DFT results

Calculations on Ti4ZrRh (space group P4/mmm) with PBEsol+SOC yield a density of states within about 0.2 eV of the Fermi energy of 1.029 states/eV per atom. With DFT-r2SCAN, we obtain for K₂AuCuTe₂ (space group P6̄m2, no. 187) a formation energy from the elements of -0.7 eV/atom.